{"compound": "α-GeTe", "space_group": "R3m", "system": "(11-20) surface, 10.4 Å film", "method": "PBE", "remark": "doubtful: it includes the strain energy of another functional's geometry", "surface energy per unit area [J/m^2]": 0.3}